Relaxed structures from a DFT study of these cases:
- an O vacancy with 2 N in place of 2 O beside it near the interface of Al2O3 on cation-terminated In0.5Ga0.5As(001)
- an O vacancy near the interface of Al2O3 on cation-terminated In0.5Ga0.5As(001)

They can include metastable forms and reference structures, such as a clean host or a free molecule. Learned potentials proposed many of the starting structures, and made any amorphous part.

A periodic cell (Al58As48Ga28H2In28N2O95), relaxed in r2SCAN:
261
Lattice="11.849 0 0 0 11.7451 0 0.4268 0.5867 31.418" pbc="T T T"
In 6.56 5.591 0.034
In 0.443 0.102 0.064
Ga 9.115 3.109 0.108
O 7.912 10.61 0.089
Ga 2.666 3.278 0.221
In 11.457 6.604 0.298
In 6.163 0.068 0.415
Ga 8.996 9.283 0.826
Ga 2.925 9.194 0.884
As 4.396 4.722 1.503
As 7.662 1.805 1.663
As 10.277 4.703 1.662
As 7.564 7.469 1.731
As 1.691 1.659 1.819
As 1.573 7.479 1.844
As 10.558 10.775 1.895
As 4.465 10.651 2
In 0.08 3.223 3.12
In 5.942 3.271 3.081
Ga 9.041 0.371 3.229
Ga 3.14 6.084 3.181
Ga 8.911 6.083 3.24
In 6.034 8.969 3.27
In 0.103 9.123 3.331
Ga 3.038 0.361 3.389
As 1.722 4.644 4.625
As 7.665 10.545 4.62
As 4.486 1.808 4.725
As 10.338 1.848 4.708
As 7.546 4.641 4.687
As 4.369 7.602 4.718
As 10.32 7.578 4.682
As 1.718 10.563 4.79
In 6.073 0.254 6.128
In 0.133 6.135 6.11
Ga 8.988 9.093 6.135
In 11.923 0.331 6.163
Ga 3.067 3.238 6.16
Ga 8.957 3.245 6.174
In 6.01 6.154 6.168
Ga 3.064 9.093 6.218
As 7.632 1.743 7.628
As 1.695 1.786 7.63
As 4.413 4.697 7.64
As 10.361 4.7 7.608
As 1.688 7.611 7.631
As 7.611 7.652 7.617
As 4.458 10.569 7.628
As 10.34 10.569 7.61
Ga 3.076 0.304 9.062
Ga 9.003 0.295 9.098
In 6.029 3.22 9.08
In 11.938 3.241 9.121
Ga 3.056 6.162 9.097
Ga 9.009 6.188 9.051
In 6.016 9.095 9.126
In 11.928 9.092 9.075
As 4.425 1.77 10.542
As 7.643 4.724 10.506
As 1.696 10.572 10.5
As 10.363 1.751 10.595
As 1.678 4.744 10.58
As 4.417 7.598 10.587
As 10.366 7.608 10.566
As 7.633 10.575 10.558
In 6.054 0.332 12.009
In 12.005 0.273 12.041
Ga 3.057 3.257 11.985
Ga 8.996 3.297 12.002
In 6.064 6.139 12.038
Ga 3.008 9.092 11.977
Ga 8.997 9.09 11.992
In 11.967 6.199 12.117
As 10.352 10.533 13.444
As 4.398 10.553 13.362
As 1.734 1.812 13.458
As 7.607 1.874 13.451
As 4.446 4.678 13.49
As 7.652 7.632 13.504
As 10.381 4.69 13.553
As 1.649 7.756 13.612
Ga 3.139 0.315 14.828
Ga 9.105 0.449 14.79
In 5.992 9.15 14.844
Ga 3.088 6.19 14.883
In 11.909 3.109 15.037
Ga 8.998 6.166 14.995
In 5.91 3.131 15.05
In 11.761 9.133 15.165
As 7.582 10.76 16.102
As 1.804 4.677 16.304
As 1.598 10.839 16.324
As 7.693 4.581 16.408
As 4.464 7.701 16.438
As 4.568 1.394 16.496
As 10.568 1.401 16.457
As 10.24 7.538 16.76
Ga 2.742 9.099 17.529
Ga 3.051 2.945 17.566
Ga 9.196 2.931 17.699
In 6.304 6.344 17.662
Ga 8.858 9.483 17.692
In 0.437 6.101 17.988
O 1.478 7.901 18.235
In 6.629 11.86 18.305
O 1.493 2.397 18.523
H 9.969 3.92 18.641
O 8.141 1.76 18.732
In 1.387 12.019 18.741
O 4.274 3.334 18.932
O 2.478 10.07 19.214
N 8.528 10.433 19.236
O 3.469 5.985 19.575
O 0.67 4.89 19.741
O 6.142 5.957 19.726
N 5.568 10.605 19.69
O 3.314 0.808 19.751
Al 4.706 4.818 19.785
Al 1.11 8.695 19.763
O 11.335 9.442 19.836
Al 1.089 3.208 20.02
Al 10.165 10.823 20.149
Al 3.835 10.906 20.185
O 11.71 11.868 20.158
Al 8.375 1.81 20.478
Al 4.084 2.285 20.535
Al 7.109 10.102 20.548
O 11.927 7.292 20.616
O 11.488 2.669 20.837
O 6.675 1.88 20.913
Al 3.201 6.859 21.006
O 2.367 8.361 21.013
O 2.55 3.182 21.118
O 9.547 0.644 21.185
O 5.07 3.832 21.197
Al 0.492 5.761 21.25
Al 6.277 6.807 21.342
O 7.194 8.376 21.278
O 8.705 3.351 21.377
Al 10.941 8.561 21.446
O 9.579 9.804 21.603
Al 11.438 1.006 21.75
Al 6.795 3.622 21.829
O 3.168 10.672 21.914
O 4.419 1.222 22.035
Al 10.381 3.479 21.978
O 2.138 5.782 22.039
O 4.631 6.959 22.014
O 7.281 11.255 21.954
O 11.043 5.096 22.252
O 6.98 5.445 22.278
Al 6.153 0.921 22.401
O 1.303 1.05 22.411
O 9.883 7.503 22.487
O 0.355 9.204 22.549
Al 2.178 9.3 22.538
Al 2.878 4.184 22.56
Al 8.458 8.603 22.61
Al 2.956 0.49 22.763
Al 9.023 11.347 22.809
O 11.007 2.365 23.224
O 10.893 11.551 23.173
O 6.595 2.632 23.259
Al 10.303 6.156 23.541
O 4.162 4.765 23.608
O 1.516 3.814 23.681
O 2.892 8.126 23.697
Al 3.809 6.588 23.781
O 8.789 1.099 23.866
Al 1.095 2.089 23.857
O 7.59 7.629 23.879
O 8.632 9.902 23.854
Al 11.844 10.298 23.926
Al 7.368 5.904 23.959
O 9.026 5.134 24.187
O 1.79 10.339 24.208
O 2.866 1.398 24.311
O 6.17 12.146 24.279
Al 7.301 1.734 24.543
O 11.778 6.446 24.49
Al 10.307 1.568 24.811
Al 1.141 5.161 24.82
O 5.22 6.747 24.803
O 12.101 1.411 25.225
Al 5.043 4.744 25.219
O 6.83 4.762 25.184
Al 8.166 8.858 25.195
Al 2.418 8.988 25.18
O 2.657 5.89 25.28
O 11.041 9.536 25.299
O 6.348 9.485 25.417
O 9.485 7.497 25.568
Al 8.558 4.08 25.673
O 10.238 3.282 25.753
Al 11.428 7.792 25.791
Al 6.071 11.192 25.772
Al 3.736 1.494 25.861
O 4.641 3.074 25.927
Al 5.389 8.11 25.941
O 7.82 2.468 26.019
O 9.741 12.181 26.209
O 1.271 8.287 26.294
O 3.742 8.732 26.296
O 1.009 4.298 26.356
O 4.58 11.797 26.473
Al 10.267 10.473 26.742
Al 0.748 1.016 26.841
O 8.596 9.619 26.773
O 4.553 5.355 26.946
Al 2.641 5.075 27.05
O 2.408 1.477 27.083
Al 11.384 3.613 27.091
O 11.154 6.544 27.091
Al 9.391 6.589 27.081
O 6.581 7.428 27.114
O 12.09 11.154 27.102
O 6.947 11.992 27.144
O 8.751 4.968 27.233
Al 8.461 1.216 27.304
Al 4.887 3.644 27.708
Al 2.61 8.058 27.665
O 11.545 2.022 27.866
O 1.931 6.404 28.029
Al 7.633 8.758 28.096
O 3.13 3.769 28.205
Al 5.613 6.296 28.173
O 10.838 9.39 28.229
Al 5.436 12.067 28.308
O 4.933 2.053 28.402
O 8.822 2.586 28.515
O 6.3 4.569 28.478
Al 12.117 6.145 28.484
O 8.875 7.386 28.503
O 4.172 7.52 28.477
O 6.081 9.666 28.494
Al 3.099 1.919 28.728
Al 8.04 4.153 28.714
O 11.714 4.441 28.698
O 1.959 9.496 28.739
Al 12.206 10.381 28.654
O 9.245 11.957 28.736
O 3.734 11.866 29.105
Al 10.523 1.368 29.209
Al 10.012 8.414 29.484
Al 5.203 8.533 29.483
O 8.454 9.431 29.569
O 11.438 7.125 29.713
O 11.714 11.736 29.744
O 6.213 7.084 29.773
Al 3.04 10.463 29.778
Al 8.08 11.104 29.751
O 6.545 12.015 29.788
O 1.729 2.082 29.888
Al 0.633 3.478 30.008
O 8.35 4.694 30.423
O 10.886 2.623 30.568
O 4.19 9.376 30.616
H 4.142 3.22 30.674
O 1.492 4.603 31.04
O 10.504 8.808 31.188
O 2.162 10.801 31.261

A periodic cell (Al58As48Ga28H2In28N2O95, charge +1, net moment 1 μB), relaxed in r2SCAN:
261
Lattice="11.849 0 0 0 11.7451 0 0.4268 0.5867 31.418" pbc="T T T"
In 6.548 5.619 0.035
In 0.49 0.088 0.107
Ga 9.089 3.102 0.076
O 7.918 10.62 0.118
Ga 2.68 3.292 0.233
In 11.443 6.615 0.302
In 6.158 0.07 0.436
Ga 8.999 9.288 0.848
Ga 2.945 9.177 0.899
As 4.403 4.736 1.516
As 10.272 4.695 1.647
As 7.667 1.81 1.668
As 7.567 7.477 1.748
As 1.719 1.673 1.841
As 1.575 7.473 1.853
As 10.572 10.778 1.909
As 4.471 10.646 2.019
In 0.088 3.239 3.12
In 5.958 3.285 3.088
Ga 9.058 0.385 3.241
Ga 3.145 6.09 3.2
Ga 8.924 6.083 3.241
In 6.052 8.982 3.297
In 0.122 9.127 3.344
Ga 3.059 0.366 3.409
As 1.733 4.648 4.647
As 7.687 10.559 4.646
As 4.509 1.819 4.739
As 10.36 1.862 4.721
As 7.566 4.651 4.7
As 4.383 7.61 4.737
As 10.335 7.582 4.69
As 1.735 10.57 4.806
In 0.15 6.151 6.128
In 0.099 0.345 6.175
In 6.095 0.274 6.15
Ga 3.092 3.245 6.176
Ga 8.983 3.262 6.186
In 6.034 6.169 6.179
Ga 3.085 9.106 6.234
Ga 9.016 9.099 6.152
As 7.66 1.768 7.647
As 10.382 4.716 7.637
As 7.638 7.658 7.642
As 10.372 10.581 7.629
As 1.728 1.786 7.654
As 4.443 4.708 7.656
As 1.71 7.627 7.651
As 4.477 10.584 7.652
Ga 3.107 0.315 9.1
Ga 9.03 0.311 9.102
In 0.124 3.251 9.127
In 6.076 3.258 9.104
Ga 3.089 6.178 9.102
Ga 9.034 6.201 9.088
In 6.048 9.116 9.137
In 11.97 9.12 9.101
As 4.487 1.788 10.564
As 10.39 1.765 10.605
As 7.674 4.748 10.578
As 1.721 4.75 10.583
As 4.454 7.612 10.597
As 10.389 7.649 10.591
As 1.732 10.587 10.565
As 7.659 10.607 10.572
In 6.112 0.368 12.05
Ga 3.126 3.285 11.981
Ga 9.044 3.289 12.039
Ga 3.075 9.095 12.011
Ga 9.01 9.13 12.012
In 11.997 0.289 12.071
In 6.091 6.196 12.09
In 12 6.211 12.089
As 1.786 1.831 13.427
As 4.494 10.553 13.406
As 7.699 1.855 13.545
As 4.495 4.691 13.53
As 10.349 10.554 13.51
As 10.416 4.726 13.557
As 1.709 7.713 13.601
As 7.665 7.723 13.559
Ga 3.146 0.3 14.776
Ga 3.146 6.2 14.936
Ga 9.105 0.378 14.963
In 0.221 3.24 14.975
Ga 9.011 6.209 14.971
In 6.129 9.298 15.012
In 6.014 3.187 15.075
In 11.813 9.077 15.092
As 1.633 10.762 16.232
As 4.548 1.46 16.412
As 10.606 1.663 16.429
As 1.872 4.71 16.405
As 7.724 4.696 16.443
As 4.483 7.777 16.441
As 7.546 10.964 16.513
As 10.309 7.511 16.717
Ga 3.087 2.919 17.641
Ga 2.747 9.106 17.571
Ga 8.897 9.313 17.643
In 6.291 6.442 17.689
Ga 9.342 3.248 17.768
In 0.555 0.508 18.132
In 0.431 6.059 18.112
O 1.468 7.881 18.223
H 10.271 4.34 18.443
O 1.585 2.29 18.619
In 5.802 12.051 18.575
O 8.387 2.059 18.718
O 4.37 3.344 18.913
O 2.393 10.073 19.175
N 8.556 10.142 19.276
O 3.849 0.795 19.623
O 3.504 5.928 19.595
O 6.178 5.997 19.738
Al 1.128 8.747 19.723
N 5.421 10.272 19.69
O 0.76 4.806 19.815
Al 4.789 4.808 19.78
O 11.34 9.429 19.857
O 11.582 11.902 20.009
Al 1.196 3.126 20.108
Al 3.714 10.825 20.15
Al 10.153 10.788 20.158
Al 8.278 1.774 20.392
O 6.514 1.439 20.543
O 11.882 7.213 20.545
Al 6.996 9.993 20.533
Al 4.358 2.248 20.558
O 11.494 2.649 20.828
Al 3.166 6.822 20.994
O 2.337 8.331 20.997
O 9.445 0.6 21.137
O 2.715 3.147 21.135
O 5.349 3.778 21.103
Al 0.455 5.718 21.275
Al 6.243 6.826 21.348
O 7.182 8.336 21.304
O 8.625 3.31 21.36
Al 10.925 8.485 21.412
O 9.533 9.732 21.535
Al 11.42 0.974 21.677
Al 6.921 3.807 21.936
O 3.053 10.697 21.867
O 7.244 11.119 21.947
Al 10.345 3.431 21.952
O 4.596 6.929 22.008
O 4.42 1.213 22.115
O 2.107 5.762 22.061
O 10.97 5.058 22.249
Al 6.134 0.78 22.323
O 1.278 1.085 22.341
O 6.98 5.542 22.358
O 9.851 7.466 22.476
O 0.325 9.094 22.549
Al 2.145 9.274 22.522
Al 2.824 4.155 22.591
Al 8.444 8.582 22.616
Al 2.919 0.507 22.748
Al 9.026 11.307 22.758
O 6.716 2.458 23.017
O 10.924 11.462 22.983
O 10.953 2.337 23.218
O 4.169 4.72 23.56
Al 10.238 6.13 23.554
O 1.449 3.792 23.668
O 2.902 8.118 23.677
Al 1.018 2.063 23.83
Al 3.804 6.567 23.753
O 8.694 9.892 23.836
O 8.838 1.007 23.855
O 7.579 7.684 23.927
Al 11.811 10.249 23.875
Al 7.229 5.995 24.081
O 8.931 5.172 24.234
O 1.755 10.307 24.171
O 6.173 12.114 24.25
O 2.782 1.38 24.309
Al 7.334 1.667 24.439
O 11.735 6.421 24.481
O 5.265 6.728 24.743
Al 1.107 5.154 24.811
Al 10.25 1.61 24.872
O 12.042 1.376 25.206
Al 4.968 4.684 25.216
O 6.745 4.679 25.153
O 2.657 5.854 25.222
Al 8.18 8.9 25.2
Al 2.401 8.97 25.157
O 11.033 9.548 25.29
O 6.349 9.506 25.414
O 9.484 7.525 25.581
Al 8.506 4.08 25.679
O 10.222 3.314 25.774
Al 11.402 7.787 25.787
Al 6.054 11.208 25.774
Al 3.68 1.468 25.851
O 7.833 2.429 25.899
O 4.57 3.049 25.925
Al 5.397 8.115 25.906
O 9.723 12.196 26.25
O 0.998 4.291 26.349
O 1.257 8.271 26.275
O 3.735 8.688 26.262
O 4.55 11.79 26.448
Al 10.268 10.481 26.739
Al 0.719 1.006 26.823
O 8.589 9.65 26.776
O 4.509 5.349 26.917
Al 2.613 5.055 27.046
O 2.372 1.463 27.084
Al 11.377 3.62 27.113
O 11.132 6.523 27.089
Al 9.367 6.6 27.083
O 6.559 7.421 27.091
O 12.079 11.145 27.105
O 8.658 5.009 27.216
O 6.922 12.003 27.156
Al 8.424 1.244 27.321
Al 4.842 3.638 27.718
Al 2.607 8.043 27.651
O 11.527 2.013 27.865
O 1.914 6.397 28.005
Al 7.616 8.784 28.094
O 3.093 3.757 28.209
Al 5.572 6.309 28.162
O 10.831 9.386 28.22
Al 5.43 12.061 28.327
O 4.906 2.044 28.404
O 8.62 2.635 28.446
O 6.215 4.598 28.496
Al 12.102 6.15 28.485
O 8.856 7.409 28.501
O 4.155 7.514 28.481
O 6.05 9.668 28.468
Al 12.225 10.342 28.639
Al 3.075 1.898 28.729
Al 7.951 4.199 28.711
O 11.716 4.441 28.709
O 1.972 9.475 28.729
O 9.256 12.026 28.793
O 3.718 11.852 29.101
Al 10.642 1.275 29.252
Al 9.995 8.429 29.484
Al 5.195 8.536 29.476
O 8.445 9.468 29.555
O 11.433 7.141 29.71
O 6.215 7.101 29.758
Al 3.039 10.447 29.786
Al 8.095 11.14 29.782
O 11.78 11.68 29.762
O 6.533 12.002 29.808
O 1.711 2.067 29.896
Al 0.633 3.478 30.025
O 8.322 4.718 30.418
O 10.878 2.604 30.547
O 4.196 9.368 30.623
H 4.14 3.23 30.675
O 1.496 4.598 31.053
O 10.488 8.815 31.188
O 2.178 10.781 31.278

A periodic cell (Al58As48Ga28H2In28N2O95, charge +2), relaxed in r2SCAN:
261
Lattice="11.849 0 0 0 11.7451 0 0.4268 0.5867 31.418" pbc="T T T"
In 6.567 5.582 0.019
In 0.475 0.087 0.065
Ga 9.107 3.086 0.077
O 7.899 10.599 0.105
Ga 2.665 3.276 0.212
In 11.469 6.587 0.291
In 6.154 0.063 0.413
Ga 8.996 9.273 0.813
Ga 2.941 9.179 0.884
As 4.397 4.728 1.504
As 10.272 4.691 1.648
As 7.663 1.797 1.662
As 7.566 7.46 1.728
As 1.706 1.656 1.826
As 1.578 7.471 1.849
As 10.559 10.774 1.888
As 4.465 10.65 2.011
In 0.08 3.225 3.103
In 5.948 3.276 3.069
Ga 9.046 0.372 3.23
Ga 3.146 6.084 3.187
Ga 8.918 6.079 3.231
In 6.046 8.969 3.263
In 0.109 9.123 3.319
Ga 3.044 0.361 3.399
As 1.716 4.646 4.627
As 7.662 10.552 4.628
As 4.486 1.825 4.725
As 10.341 1.863 4.708
As 7.55 4.647 4.685
As 4.37 7.617 4.721
As 10.315 7.593 4.677
As 1.715 10.563 4.792
In 6.073 0.273 6.133
In 0.132 6.149 6.109
Ga 8.99 9.103 6.149
In 11.927 0.343 6.16
Ga 3.07 3.249 6.172
Ga 8.964 3.265 6.181
In 6.018 6.17 6.164
Ga 3.067 9.104 6.231
As 1.697 1.794 7.637
As 7.629 1.771 7.627
As 4.412 4.727 7.639
As 10.353 4.735 7.621
As 1.679 7.629 7.634
As 7.606 7.666 7.628
As 4.447 10.6 7.638
As 10.335 10.599 7.614
Ga 3.072 0.326 9.105
Ga 8.998 0.327 9.11
In 6.048 3.267 9.09
In 11.949 3.265 9.118
Ga 3.057 6.186 9.111
Ga 9.002 6.214 9.094
In 6.016 9.126 9.134
In 11.928 9.124 9.084
As 4.444 1.818 10.546
As 1.67 10.602 10.537
As 10.351 1.802 10.59
As 1.679 4.768 10.579
As 7.629 4.764 10.558
As 4.41 7.638 10.583
As 10.354 7.667 10.581
As 7.617 10.623 10.562
In 6.073 0.395 12.05
Ga 3.089 3.306 12.001
Ga 9.011 3.329 12.05
Ga 3 9.107 12.004
Ga 8.972 9.148 12.024
In 11.952 0.314 12.07
In 6.046 6.208 12.086
In 11.958 6.227 12.108
As 4.399 10.597 13.345
As 1.728 1.86 13.418
As 7.648 1.905 13.519
As 4.447 4.724 13.529
As 7.625 7.725 13.532
As 10.308 10.585 13.5
As 10.367 4.764 13.573
As 1.656 7.735 13.606
Ga 3.1 0.339 14.789
In 6.042 9.317 14.914
Ga 9.035 0.41 14.959
In 12.025 3.266 15.004
Ga 3.087 6.213 14.977
Ga 8.984 6.267 15.03
In 5.98 3.229 15.093
In 11.752 9.102 15.122
As 1.583 10.791 16.226
As 4.534 1.475 16.394
As 10.557 1.672 16.43
As 1.815 4.727 16.444
As 4.448 7.815 16.407
As 7.387 10.993 16.368
As 7.671 4.747 16.464
As 10.228 7.623 16.751
Ga 2.714 9.126 17.556
Ga 3.084 2.921 17.666
In 6.249 6.521 17.727
Ga 8.747 9.492 17.705
Ga 9.312 3.286 17.777
In 0.521 0.505 18.165
In 0.354 6.096 18.176
O 1.452 7.892 18.214
H 10.27 4.398 18.396
O 1.592 2.268 18.631
In 5.894 12.015 18.61
O 8.385 2.093 18.735
O 4.39 3.348 18.905
O 2.413 10.076 19.167
N 8.54 10.308 19.296
O 3.918 0.781 19.593
O 3.548 5.939 19.578
O 6.208 6.009 19.745
Al 1.142 8.751 19.73
N 5.459 10.24 19.709
O 0.788 4.791 19.821
Al 4.823 4.806 19.783
O 11.353 9.407 19.878
O 11.571 11.873 20.022
Al 1.216 3.11 20.126
Al 3.751 10.812 20.144
Al 10.128 10.741 20.177
Al 8.31 1.753 20.41
O 6.539 1.42 20.541
O 11.897 7.187 20.536
Al 7.077 10.004 20.527
Al 4.407 2.233 20.551
O 11.508 2.635 20.824
Al 3.199 6.821 20.986
O 2.358 8.324 20.991
O 2.75 3.134 21.129
O 5.39 3.766 21.091
O 9.481 0.615 21.19
Al 0.489 5.702 21.285
O 7.231 8.341 21.318
O 8.647 3.304 21.366
Al 6.283 6.842 21.361
Al 10.949 8.475 21.433
O 9.6 9.742 21.624
Al 11.419 0.957 21.69
Al 6.951 3.802 21.943
O 3.072 10.69 21.855
Al 10.366 3.419 21.955
O 4.627 6.928 22.005
O 7.277 11.12 21.969
O 4.445 1.197 22.104
O 2.146 5.753 22.054
Al 6.16 0.765 22.337
O 1.297 1.08 22.331
O 11 5.043 22.253
O 7.005 5.539 22.361
O 9.875 7.449 22.489
Al 2.174 9.266 22.524
Al 2.856 4.141 22.587
Al 8.481 8.59 22.643
O 0.359 9.08 22.561
Al 2.938 0.5 22.738
Al 9.055 11.299 22.793
O 6.733 2.452 23.023
O 10.954 11.479 23.05
O 10.981 2.332 23.221
O 4.201 4.711 23.552
Al 10.266 6.111 23.555
O 1.478 3.784 23.661
Al 3.835 6.558 23.742
O 2.929 8.105 23.677
Al 1.038 2.055 23.824
O 8.848 1.014 23.878
O 7.598 7.676 23.94
O 8.697 9.896 23.881
Al 11.841 10.235 23.89
Al 7.262 5.985 24.082
O 8.958 5.157 24.235
O 1.787 10.297 24.177
O 2.806 1.371 24.301
O 6.18 12.115 24.263
Al 7.342 1.67 24.458
O 11.761 6.406 24.484
Al 1.135 5.14 24.809
O 5.283 6.712 24.752
Al 10.284 1.586 24.861
O 12.074 1.384 25.215
Al 4.991 4.684 25.214
O 6.771 4.669 25.153
O 2.689 5.832 25.226
Al 8.191 8.885 25.222
Al 2.426 8.954 25.158
O 11.057 9.528 25.3
O 6.36 9.493 25.435
O 9.5 7.51 25.592
Al 8.528 4.063 25.674
Al 3.695 1.462 25.845
O 10.234 3.291 25.767
Al 11.423 7.771 25.786
Al 6.067 11.196 25.776
O 7.83 2.423 25.935
O 4.586 3.045 25.925
Al 5.414 8.097 25.912
O 1.017 4.282 26.349
O 1.281 8.252 26.275
O 3.756 8.678 26.27
O 9.748 12.179 26.25
O 4.567 11.789 26.464
Al 10.285 10.463 26.742
Al 0.736 0.999 26.83
O 8.608 9.628 26.801
O 4.537 5.339 26.927
Al 2.635 5.046 27.043
O 2.39 1.459 27.085
Al 11.39 3.609 27.099
O 11.154 6.511 27.089
Al 9.39 6.577 27.086
O 6.581 7.406 27.102
O 12.096 11.137 27.106
O 8.694 4.978 27.22
O 6.934 11.988 27.16
Al 8.444 1.215 27.311
Al 4.866 3.63 27.713
Al 2.623 8.034 27.651
O 11.547 2.011 27.871
O 1.938 6.384 28.011
Al 7.643 8.749 28.109
O 3.114 3.753 28.214
Al 5.596 6.289 28.164
O 10.851 9.372 28.231
Al 5.431 12.066 28.312
O 4.923 2.044 28.415
O 8.734 2.6 28.475
O 6.259 4.57 28.49
Al 12.126 6.135 28.478
O 8.881 7.376 28.513
O 4.174 7.506 28.485
O 6.096 9.648 28.508
Al 12.23 10.349 28.645
Al 3.09 1.898 28.723
Al 7.996 4.16 28.703
O 11.722 4.431 28.703
O 1.978 9.47 28.731
O 9.242 11.976 28.777
O 3.728 11.85 29.104
Al 10.577 1.306 29.222
Al 10.023 8.405 29.486
Al 5.21 8.518 29.486
O 8.47 9.426 29.584
O 11.456 7.119 29.711
O 6.222 7.073 29.767
Al 3.05 10.44 29.776
Al 8.073 11.096 29.759
O 11.75 11.7 29.75
O 6.531 11.999 29.8
O 1.734 2.072 29.906
Al 0.634 3.468 30.009
O 8.337 4.687 30.42
O 10.883 2.6 30.558
O 4.202 9.361 30.626
H 4.158 3.236 30.68
O 1.481 4.59 31.058
O 10.514 8.789 31.198
O 2.174 10.778 31.265
